Calculated properties

Within r2SCAN+rVV10, the polar Pca2₁ phase of Hf₀.₇₅Zr₀.₂₅O₂ with 12.5 cat.% Gd and compensating vacancies on 3.12% of O sites (cell and ions relaxed to zero stress, single Hf₂₁Zr₇Gd₄O₆₂ SQS cell, single-domain state, 1 along the long axis, 3 along P measured from the fluorite phase) (remark: not checked against measurements) is found to have an elastic modulus C44 of 78 GPa, an elastic modulus C55 of 63 GPa and an elastic modulus C66 of 102 GPa.

HfO₂:N,H in the polar Pca21 orthorhombic phase, 1.56% N and 1.56% H anion-site substitution (mechanically free, Hf₃₂O₆₂NH cell, monodomain, long axis as 1, polarization as 3, sign of P taken from the fluorite reference) was studied in LDA (remark: not checked against measurements), where its elastic modulus C44 equals 93 GPa, its elastic modulus C55 equals 101 GPa and its elastic modulus C66 equals 140 GPa.

the polar Pca2₁ phase of Hf₀.₇₅Zr₀.₂₅O₂ with 12.5 cat.% Y and compensating vacancies on 3.12% of O sites (cell and ions relaxed to zero stress, single Hf₂₁Zr₇Y₄O₆₂ SQS cell, single-domain state, 1 along the long axis, 3 along P measured from the fluorite phase) was studied in HSE06 (remark: not checked against measurements), where its elastic modulus C44 equals 78 GPa, its elastic modulus C55 equals 59 GPa and its elastic modulus C66 equals 100 GPa.

Within LDA, polar orthorhombic (Pca21) Hf0.5Zr0.5O2 with Zn on 6.25% of the cation sites and W on 6.25% of the cation sites (stress-free, one quasi-random Hf14Zr14Zn2W2O64 cell, single domain, axis 1 the long one and 3 along the polarization as counted from fluorite) (remark: not checked against measurements) is found to have an elastic modulus C44 of 82 GPa, an elastic modulus C55 of 86 GPa and an elastic modulus C66 of 112 GPa.

polar orthorhombic (Pca21) ZrO2 with Tb on 12.5% of the cation sites and compensating vacancies on 3.12% of the O sites (stress-free, one quasi-random Zr28Tb4O62 cell, single domain, axis 1 the long one and 3 along the polarization as counted from fluorite) was studied in LDA (remark: not checked against measurements; a more distorted form of the stress-free polar phase is lower), where its elastic modulus C44 equals 66 GPa, its elastic modulus C55 equals 66 GPa and its elastic modulus C66 equals 98 GPa.

Within PBEsol, polar orthorhombic (Pca21) HfO2 with Mg on 6.25% of the cation sites and compensating vacancies on 3.12% of the O sites ((111) film at -2% biaxial strain, one quasi-random Hf30Mg2O62 cell, single domain, axis 1 the long one and 3 along the polarization as counted from fluorite) (remark: not checked against measurements) is found to have an elastic modulus C44 of 79 GPa, an elastic modulus C55 of 83 GPa and an elastic modulus C66 of 107 GPa.

Within r2SCAN, the polar Pca2₁ phase of HfO₂ with 6.25 cat.% Ag and compensating vacancies on 4.69% of O sites (cell and ions relaxed to zero stress, single Hf₃₀Ag₂O₆₁ SQS cell, single-domain state, 1 along the long axis, 3 along P measured from the fluorite phase) (remark: not checked against measurements) is found to have an elastic modulus C44 of 72 GPa, an elastic modulus C55 of 67 GPa and an elastic modulus C66 of 94 GPa.

Within r2SCAN, polar orthorhombic ZrO₂ containing Ce on 12.5% of the cation sites in a planar arrangement, adjacent cation planes normal to the a axis being filled in turn (mechanically free, Zr₂₈Ce₄O₆₄ cell, monodomain, long axis as 1, polarization as 3, sign of P taken from the fluorite reference) (remark: not checked against measurements) is found to have an elastic modulus C44 of 81 GPa, an elastic modulus C55 of 75 GPa and an elastic modulus C66 of 108 GPa.

polar orthorhombic (Pca21) ZrO2 with Ga on 9.38% of the cation sites and V on 9.38% of the cation sites (stress-free, one quasi-random Zr26Ga3V3O64 cell, single domain, axis 1 the long one and 3 along the polarization as counted from fluorite) was studied in r2SCAN+rVV10 (remark: not checked against measurements; the polar phase is strongly distorted), where its elastic modulus C44 equals 69 GPa, its elastic modulus C55 equals 40 GPa and its elastic modulus C66 equals 74 GPa.

Within r2SCAN, polar o-ZrO₂ co-doped on the cation sublattice with Al (3.12%) and V (3.12%) (cell and ions relaxed to zero stress, single Zr₃₀AlVO₆₄ SQS cell, single-domain state, 1 along the long axis, 3 along P measured from the fluorite phase) (remark: not checked against measurements) is found to have an elastic modulus C44 of 73 GPa, an elastic modulus C55 of 61 GPa and an elastic modulus C66 of 97 GPa.

polar orthorhombic (Pca21) Hf₀.₇₅Zr₀.₂₅O₂ with Ge on 6.25% of the cation sites (cell and ions relaxed to zero stress, single Hf₂₃Zr₇Ge₂O₆₄ SQS cell, single-domain state, 1 along the long axis, 3 along P measured from the fluorite phase) was studied in HSE06 (remark: not checked against measurements), where its elastic modulus C44 equals 88 GPa, its elastic modulus C55 equals 49 GPa and its elastic modulus C66 equals 102 GPa.

the polar Pca2₁ phase of Hf₀.₅Zr₀.₅O₂ with 6.25 cat.% La and H on 3.12% of anion sites (cell and ions relaxed to zero stress, single Hf₁₅Zr₁₅La₂O₆₂H₂ SQS cell, single-domain state, 1 along the long axis, 3 along P measured from the fluorite phase) was studied in HSE06 (remark: not checked against measurements), where its elastic modulus C44 equals 91 GPa, its elastic modulus C55 equals 78 GPa and its elastic modulus C66 equals 115 GPa.

Within r2SCAN+rVV10, polar orthorhombic (Pca21) Hf0.5Zr0.5O2 with Sc on 12.5% of the cation sites and W on 6.25% of the cation sites (stress-free, one quasi-random Hf13Zr13Sc4W2O64 cell, single domain, axis 1 the long one and 3 along the polarization as counted from fluorite) (remark: not checked against measurements) is found to have an elastic modulus C44 of 87 GPa, an elastic modulus C55 of 82 GPa and an elastic modulus C66 of 120 GPa.

Within LDA, the polar Pca2₁ phase of ZrO₂ with 3.12 cat.% V and N on 1.56% of anion sites (cell and ions relaxed to zero stress, single Zr₃₁VO₆₃N SQS cell, single-domain state, 1 along the long axis, 3 along P measured from the fluorite phase) (remark: not checked against measurements) is found to have an elastic modulus C44 of 80 GPa, an elastic modulus C55 of 75 GPa and an elastic modulus C66 of 122 GPa.

Within r2SCAN, the polar Pca2₁ phase of HfO₂ with 6.25 cat.% Lu and compensating vacancies on 1.56% of O sites (single-domain (111) epitaxial film at 0% in-plane biaxial strain, single Hf₃₀Lu₂O₆₃ SQS, 1 ∥ long axis, 3 ∥ polarization defined relative to the fluorite phase) (remark: not checked against measurements) is found to have an elastic modulus C44 of 90 GPa, an elastic modulus C55 of 83 GPa and an elastic modulus C66 of 122 GPa.

polar orthorhombic (Pca21) Hf0.5Zr0.5O2 with Sr on 3.12% of the cation sites and Ta on 6.25% of the cation sites (stress-free, one quasi-random Zr15Hf14Ta2SrO64 cell, single domain, axis 1 the long one and 3 along the polarization as counted from fluorite) was studied in r2SCAN+rVV10 (remark: not checked against measurements), where its elastic modulus C44 equals 90 GPa, its elastic modulus C55 equals 91 GPa and its elastic modulus C66 equals 129 GPa.

polar orthorhombic (Pca21) HfO2 with Tm on 6.25% of the cation sites and compensating vacancies on 1.56% of the O sites (stress-free, one quasi-random Hf30Tm2O63 cell, single domain, axis 1 the long one and 3 along the polarization as counted from fluorite) was studied in r2SCAN+rVV10 (remark: not checked against measurements), where its elastic modulus C44 equals 92 GPa, its elastic modulus C55 equals 88 GPa and its elastic modulus C66 equals 126 GPa.